First-principles data

C2H6(ads) → C2H5(ads) + H(ads) on Si-terminated Mo5Si3(110); harmonic transition-state theory on rev-vdW-DF2 (remark: this method missed its lab check on barriers; the barrier may be too low, as DFT didn't follow the whole path); log10(k1/s⁻¹), forward step, T = 200 °C 1.3; log10(k1/s⁻¹), forward step, T = 300 °C 2.9; log10(k1/s⁻¹), forward step, T = 400 °C 4.1; log10 of the reverse rate constant in s⁻¹ at 300 °C, per site at unit coverages 2.0; log10 of the reaction probability per incident gas molecule at 300 °C -8.8
reaction Al(CH3)(Cp)* → Al(CH3)* + (Cp)* on Al/Ir-terminated IrAl(110); harmonic transition-state theory on rev-vdW-DF2 (remark: this method missed its lab check on barriers; an adsorbate's ring lies on the surface, and has nearly left its metal); log10(k1/s⁻¹), forward step, T = 200 °C 8.9; log10(k1/s⁻¹), forward step, T = 300 °C 9.7; log10(k1/s⁻¹), forward step, T = 400 °C 10.3
Al(CH3CH(CH2)CH3)2 + RuCl2(CO)3 → Al(CH3CH(CH2)CH3)2Cl + RuCl(CO)3 (all species adsorbed, RuAl(110), Al/Ru termination); harmonic transition-state theory on RPBE//rev-vdW-DF2 (remark: the saddle has no imaginary mode on a rigid slab); 200 °C forward rate constant per site at unit coverages, log10(k/s⁻¹) 8.3; 300 °C forward rate constant per site at unit coverages, log10(k/s⁻¹) 9.0; 400 °C forward rate constant per site at unit coverages, log10(k/s⁻¹) 9.5; log10 of the reverse rate constant in s⁻¹ at 300 °C, per site at unit coverages 5.4
the reaction NH3* → NH2* + H* on Rh(211) precovered with 9.4 NH per nm², 1.07 nm² cell; harmonic transition-state theory on RPBE//rev-vdW-DF2; log10(k1/s⁻¹), forward step, T = 200 °C -2.1; log10(k1/s⁻¹), forward step, T = 300 °C 0.3; log10(k1/s⁻¹), forward step, T = 400 °C 1.9; log10 of the reverse rate constant in s⁻¹ at 300 °C, per site at unit coverages 5.6; common logarithm of the reaction probability per surface collision from the gas phase at 300 °C, layer blocking not included -13.6
dissociation of adsorbed HCOOH into adsorbed COOH and H on CH3-precovered Ru(0001) (5.9 CH3 per nm²), 1.02 nm² cell; harmonic transition-state theory on rev-vdW-DF2 (remark: this method missed its lab check on clean surfaces' barriers); log10(k1/s⁻¹), forward step, T = 200 °C 8.9; log10(k1/s⁻¹), forward step, T = 300 °C 9.5; log10(k1/s⁻¹), forward step, T = 400 °C 9.9; log10 of the reverse rate constant in s⁻¹ at 300 °C, per site at unit coverages 2.0
reaction Zr(CH3O)(MeCp)* → Zr(CH3O)* + (MeCp)* on Si-terminated ZrSi2(021) (axes c < a < b); harmonic transition-state theory on optB88-vdW//rev-vdW-DF2 (remark: the same calculation in rev-vdW-DF2 missed its lab check on barriers; close to its periodic image, so may depend on the cell's size; the barrier may be too low, as DFT didn't follow the whole path; a much lower path may exist); log10(k1/s⁻¹), forward step, T = 200 °C -5.7; log10(k1/s⁻¹), forward step, T = 300 °C -2.2; log10(k1/s⁻¹), forward step, T = 400 °C 0.2; log10 of the reverse rate constant in s⁻¹ at 300 °C, per site at unit coverages 5.7
the reaction Si2H6* → 2 SiH3* on Mo(321) precovered with 10.8 F per nm², 1.11 nm² cell; harmonic transition-state theory on RPBE//rev-vdW-DF2 (remark: an adsorbate has partly split; an adsorbed state may be short-lived; it may split as it lands; the layer rearranges into a higher form than its reference, and a lower one may exist; the barrier may be too low, as DFT didn't follow the whole path; the reactant is unbound in this method, so this means little); log10(k1/s⁻¹), forward step, T = 200 °C 4.8; log10(k1/s⁻¹), forward step, T = 300 °C 6.3; log10(k1/s⁻¹), forward step, T = 400 °C 7.3
the reaction cyclo[C(CH2CH)CHCHCHCH]* + O* → cyclo[C(CH2C)CHCHCHCH]* + OH* on Ir(100); harmonic transition-state theory on rev-vdW-DF2 (remark: this method missed its lab check on barriers; a lower minimum lies just before the saddle); 200 °C forward rate constant per site at unit coverages, log10(k/s⁻¹) 9.3; 300 °C forward rate constant per site at unit coverages, log10(k/s⁻¹) 9.9; 400 °C forward rate constant per site at unit coverages, log10(k/s⁻¹) 10.3
elementary step SiH3N(CH3)2* → N(CH3)2* + SiH3* on the Si-terminated tetragonal WSi2(112) slab bearing 14.5 additional Si adatoms per nm², 1.24 nm² cell; harmonic transition-state theory on RPBE//rev-vdW-DF2 (remark: the search may have missed a lower arrangement of the layer; may be too fast, as any rise to the separated fragments isn't counted); log10(k1/s⁻¹), forward step, T = 200 °C 8.4; log10(k1/s⁻¹), forward step, T = 300 °C 9.1; log10(k1/s⁻¹), forward step, T = 400 °C 9.6; log10 of the reaction probability per incident gas molecule at 300 °C -8.8
elementary step Co(CH3C(O)CC(CH3)O)(ads) → Co(ads) + CH3C(O)CC(CH3)O(ads) on the mixed Co/Si-terminated CoSi2(110) surface; harmonic transition-state theory on optB88-vdW//rev-vdW-DF2 (remark: the same calculation in rev-vdW-DF2 missed its lab check on barriers; the barrier may be too low, as DFT didn't follow the whole path); log10(k1/s⁻¹), forward step, T = 200 °C 9.3; log10(k1/s⁻¹), forward step, T = 300 °C 9.9; log10(k1/s⁻¹), forward step, T = 400 °C 10.3
the reaction CH3CH2NCH2* → CH2CH2NCH2* + H* on Al-terminated Ni2Al3(10-11); harmonic transition-state theory on r²SCAN+rVV10//rev-vdW-DF2 (remark: the same calculation in rev-vdW-DF2 missed its lab check on barriers); log10(k1/s⁻¹), forward step, T = 200 °C -4.1; log10(k1/s⁻¹), forward step, T = 300 °C -1.2; log10(k1/s⁻¹), forward step, T = 400 °C 0.8; log10 of the reverse rate constant in s⁻¹ at 300 °C, per site at unit coverages -1.3; log10 of the reaction probability per incident gas molecule at 300 °C 0.0
reaction NiCp(NO)* → Ni(NO)* + (Cp)* on Si-terminated NiSi2(111) precovered with 7.8 Cl per nm², 1.15 nm² cell; harmonic transition-state theory on RPBE//rev-vdW-DF2 (remark: an adsorbed state may be short-lived; the surface itself rearranges; the layer rearranges into a higher form than its reference, and a lower one may exist; only an estimate, as no saddle converged; may be too fast, as any rise to the separated fragments isn't counted; the reactant is unbound in this method, so this means little); log10(k1/s⁻¹), forward step, T = 200 °C -21.9; log10(k1/s⁻¹), forward step, T = 300 °C -16.4; log10(k1/s⁻¹), forward step, T = 400 °C -12.5
reaction CpH* → (Cp)* + H* on Al/Cu-terminated η2-CuAl(001) (axes b < c < a); harmonic transition-state theory on optB88-vdW//rev-vdW-DF2 (remark: the same calculation in rev-vdW-DF2 missed its lab check on barriers); log10(k1/s⁻¹), forward step, T = 200 °C 6.0; log10(k1/s⁻¹), forward step, T = 300 °C 7.3; log10(k1/s⁻¹), forward step, T = 400 °C 8.3; log10 of the reverse rate constant in s⁻¹ at 300 °C, per site at unit coverages 6.3; log10 of the reaction probability per incident gas molecule at 300 °C 0.0
reaction Ni(EtCp)2* → Ni(cyclo[C(CHCH3)CHCHCHCH])(EtCp)* + H* on Ni/Si-terminated NiSi(111) precovered with 5.2 Cl per nm², 1.54 nm² cell; harmonic transition-state theory on RPBE//rev-vdW-DF2 (remark: the layer rearranges into a higher form than its reference, and a lower one may exist; the search may have missed a lower arrangement of the layer; may be too fast, as any rise to the separated fragments isn't counted; the reactant is unbound in this method, so this means little); log10(k1/s⁻¹), forward step, T = 200 °C 5.5; log10(k1/s⁻¹), forward step, T = 300 °C 6.9; log10(k1/s⁻¹), forward step, T = 400 °C 7.9
reaction Al(EtCp)Cl2* → AlCl2* + (EtCp)* on Al/Co-terminated CoAl(110); harmonic transition-state theory on rev-vdW-DF2 (remark: this method missed its lab check on barriers; an adsorbate's ring lies on the surface, and has nearly left its metal; the program warned about an electronic state); log10(k1/s⁻¹), forward step, T = 200 °C 7.2; log10(k1/s⁻¹), forward step, T = 300 °C 8.3; log10(k1/s⁻¹), forward step, T = 400 °C 9.1
the reaction SiH4* → SiH3* + H* on Si-terminated PtSi(011) (axes b < a < c) precovered with 6.3 Cl per nm², 1.58 nm² cell; harmonic transition-state theory on optB88-vdW//rev-vdW-DF2 (remark: the same calculation in rev-vdW-DF2 missed its lab check on clean surfaces' barriers; the surface itself rearranges); log10(k1/s⁻¹), forward step, T = 200 °C 5.2; log10(k1/s⁻¹), forward step, T = 300 °C 6.1; log10(k1/s⁻¹), forward step, T = 400 °C 6.8; log10 of the reverse rate constant in s⁻¹ at 300 °C, per site at unit coverages 7.7; common logarithm of the reaction probability per surface collision from the gas phase at 300 °C, layer blocking not included -5.9
reaction Hf(N(CH3)2)3(NH3)* → Hf(HN(CH3)2)(N(CH3)2)2(NH2)* on Hf/N-terminated HfN(100); harmonic transition-state theory on r²SCAN+rVV10//rev-vdW-DF2 (remark: the same calculation in rev-vdW-DF2 missed its lab check on barriers); log10(k1/s⁻¹), forward step, T = 200 °C 4.7; log10(k1/s⁻¹), forward step, T = 300 °C 6.3; log10(k1/s⁻¹), forward step, T = 400 °C 7.4; log10 of the reverse rate constant in s⁻¹ at 300 °C 0.6
*H2O + *I → *HI + *OH on the mixed Si/Ti-terminated Ti5Si3(0001) surface; harmonic transition-state theory on RPBE//rev-vdW-DF2 (remark: the program warned about an electronic state; only an estimate, as no saddle converged); 200 °C forward rate constant per site at unit coverages, log10(k/s⁻¹) -2.2; 300 °C forward rate constant per site at unit coverages, log10(k/s⁻¹) 0.4; 400 °C forward rate constant per site at unit coverages, log10(k/s⁻¹) 2.2; log10 of the reverse rate constant in s⁻¹ at 300 °C, per site at unit coverages 7.5
reaction Rh(CH2CHCH2)(CO)2* → Rh(CH2CCH2)(CO)2* + H* on Si-terminated MnP-type RhSi(011) (axes b < a < c) precovered with 7.6 CH3 per nm², 1.58 nm² cell; harmonic transition-state theory on RPBE//rev-vdW-DF2 (remark: the layer rearranges into a higher form than its reference, and a lower one may exist; the barrier may be far too high, as the path may not begin at the reactant's lowest pose; the search may have missed a lower arrangement of the layer; the barrier may be too low, as DFT didn't follow the whole path; may be too fast, as any rise to the separated fragments isn't counted; the reactant is unbound in this method, so this means little); log10(k1/s⁻¹), forward step, T = 200 °C -0.7; log10(k1/s⁻¹), forward step, T = 300 °C 2.0; log10(k1/s⁻¹), forward step, T = 400 °C 3.9
reaction Si2Cl6* → 2 SiCl3* on Si-terminated tetragonal MoSi2(112) precovered with 6.5 Cl per nm², 1.24 nm² cell; harmonic transition-state theory on RPBE//rev-vdW-DF2 (remark: the surface itself rearranges; the layer rearranges into a higher form than its reference, and a lower one may exist; may include a further rebuilding of the surface; a lower path, on which other bonds change too, may exist; may be too fast, as any rise to the separated fragments isn't counted; the reactant is unbound in this method, so this means little); log10(k1/s⁻¹), forward step, T = 200 °C -47.7; log10(k1/s⁻¹), forward step, T = 300 °C -37.5; log10(k1/s⁻¹), forward step, T = 400 °C -30.3
reaction HCl* → Cl* + H* on Si-terminated IrSi(011) (axes b < a < c) precovered with 8.9 Cl per nm², 1.57 nm² cell; harmonic transition-state theory on optB88-vdW//rev-vdW-DF2 (remark: the same calculation in rev-vdW-DF2 missed its lab check on clean surfaces' barriers); log10(k1/s⁻¹), forward step, T = 200 °C 8.3; log10(k1/s⁻¹), forward step, T = 300 °C 8.8; log10(k1/s⁻¹), forward step, T = 400 °C 9.1; log10 of the reverse rate constant in s⁻¹ at 300 °C, per site at unit coverages 5.6
reaction Ni(dmap)2* → Ni(dmap)* + dmap* on Al/Ni-terminated NiAl(110) precovered with 4.9 C2H5 per nm², 1.64 nm² cell, dmap: 1-dimethylamino-2-propoxide; harmonic transition-state theory on r²SCAN+rVV10//rev-vdW-DF2 (remark: the same calculation in rev-vdW-DF2 missed its lab check on clean surfaces' barriers; the layer rearranges into a higher form than its reference, and a lower one may exist; the saddle is mainly another motion than the bond's breaking; may be too fast, as any rise to the separated fragments isn't counted; DFT didn't follow the whole path); log10(k1/s⁻¹), forward step, T = 200 °C 5.7; log10(k1/s⁻¹), forward step, T = 300 °C 6.9; log10(k1/s⁻¹), forward step, T = 400 °C 7.7
dissociation of adsorbed Si3H8 into adsorbed SiH3SiHSiH3 and adsorbed H on Ni-terminated δ-Ni2Si(100), axes ordered b < a < c, at a CH2CHCH2 precoverage of 2.9 nm⁻², 1.05 nm² cell; harmonic transition-state theory on optB88-vdW//rev-vdW-DF2 (remark: the same calculation in rev-vdW-DF2 missed its lab check on clean surfaces' barriers; the layer rearranges into a higher form than its reference, and a lower one may exist; an adsorbate has partly split; it may split as it lands); log10(k1/s⁻¹), forward step, T = 200 °C 10.8; log10(k1/s⁻¹), forward step, T = 300 °C 11.3; log10(k1/s⁻¹), forward step, T = 400 °C 11.6
the reaction CH3NCH* + O* → CH3NC* + OH* on Ni(111); harmonic transition-state theory on r²SCAN+rVV10//rev-vdW-DF2 (remark: the same calculation in rev-vdW-DF2 missed its lab check on barriers); 200 °C forward rate constant per site at unit coverages, log10(k/s⁻¹) 1.3; 300 °C forward rate constant per site at unit coverages, log10(k/s⁻¹) 3.6; 400 °C forward rate constant per site at unit coverages, log10(k/s⁻¹) 5.2; log10 of the reverse rate constant in s⁻¹ at 300 °C, per site at unit coverages 1.1